Calculated properties

r2SCAN+rVV10 run on a-SiO2 with a surface OH coverage of 4.1 per nm², reaction O-[C10H23Si]* + MoO2Cl2 → O-MoOCl2(O[C10H23Si])* at a full inhibitor layer of (dimethylamino)dimethyl(octyl)silane (bound by SiMe2(nOct)(NMe2) + H* → SiC10H23* + C2H7N; 2.8 per nm²), in-plane cell area 1.45 nm² (remark: an unconfirmed saddle; one patch of a glass that a learned potential made; the slab has a lower form) finished: Bader partial charge on the reacting Si atom in the transition-state structure = 2.98 e, Bader partial charge on the reacting Mo atom in the transition-state structure = 2.56 e
transition-state theory on HSE06-D3(BJ)//r2SCAN+rVV10 run on amorphous HfO2 with 6.7 OH per nm², reaction [C7H8N]* + HfCl4 → Cl* + [C7H8N]HfCl3 at a full inhibitor layer of p-toluidine (bound by toluidine + OH* → C7H8N* + H2O; 4.2 per nm²), 1.19 nm² cell, gas at 10 Pa (remark: not checked against measurements; an unconfirmed saddle; one patch of a glass that a learned potential made; with estimated vibrations) finished: Arrhenius Ea of the reaction from the adsorbed state at 250 °C = 1.15 eV, log k (base 10, k in s⁻¹) for the surface reaction from the adsorbed state at 250 °C = 0.0, log10 of the reverse rate constant in s⁻¹ at 250 °C = 2.9, log10 of the reactive uptake coefficient at 250 °C = -12.8
transition-state theory on r2SCAN+rVV10 run on W(110) (clean surface), bis(diethylamino)silane adsorbed on a full inhibitor layer of aniline (bound by aniline → C6H6N* + ½ H2; 2.7 per nm²), less one molecule per cell,, in-plane cell area 1.48 nm² (remark: not checked against measurements; with estimated vibrations) finished: Arrhenius parameter Ea of molecular desorption at 250 °C = 2.68 eV, log10 of the desorption prefactor of the molecularly adsorbed species in s⁻¹ at 250 °C = 20.5, common logarithm of k_des in s⁻¹ for the molecularly adsorbed species leaving intact at 150 °C = -11.5, common logarithm of k_des in s⁻¹ for the molecularly adsorbed species leaving intact at 250 °C = -5.4, common logarithm of k_des in s⁻¹ for the molecularly adsorbed species leaving intact at 350 °C = -1.3
transition-state theory on r2SCAN+rVV10 run on bare Ru(0001), reaction [C5H9O2]* + HfCl4 → Cl* + [C5H9O2]HfCl3* at a full inhibitor layer of pivalic acid (bound by tBuCOOH → C5H9O2* + ½ H2; 3.8 per nm²), 1.57 nm² cell, gas at 10 Pa (remark: not checked against measurements; from a constrained structure, not a true saddle; the top may be a constrained point on the way into the layer; with estimated vibrations) finished: log10 of the prefactor of the reaction from the adsorbed state in s⁻¹ at 250 °C = 12.0
rev-vdW-DF2//r2SCAN+rVV10 run on bare (100) face of TiN, reaction C8H10N* + H2 → PhNMe2 + H* at a full inhibitor layer of N,N-dimethylaniline (bound by PhNMe2 → C8H10N* + ½ H2; 2.2 per nm²), in-plane cell area 1.78 nm² (remark: r2SCAN+rVV10 missed its lab check on layers' densities and losses) finished: barrier height measured from the adsorbed state = 0.71 eV, ETS relative to the separated reactants = 0.63 eV, energy of the adsorbed products relative to the separated reactants = -0.21 eV, overall energy change of reaction from isolated reactants to isolated products = 1.13 eV, by-product desorption energy = 1.34 eV
transition-state theory on optB88-vdW//r2SCAN+rVV10 run on Cu(111) (clean surface), reaction [C6H6N]* + Ta(NMe2)5 → NMe2* + [C6H6N]Ta(NMe2)4 (Ta(NMe2)5 = pentakis(dimethylamido)tantalum) at a full inhibitor layer of aniline (bound by aniline → C6H6N* + ½ H2; 5.4 per nm²), less one molecule per cell,, 10 Pa gas pressure, 1.48 nm² cell (remark: not checked against measurements; a surface atom is drawn up, over an unknown barrier; an inhibitor lifts off the surface, over an unknown barrier; from a constrained structure, not a true saddle; the products lie above the transition state; with estimated vibrations) finished: Arrhenius Ea of the reaction from the adsorbed state at 250 °C = 1.66 eV, log k (base 10, k in s⁻¹) for the surface reaction from the adsorbed state at 250 °C = -1.9, log10 of the reactive uptake coefficient at 250 °C = -17.4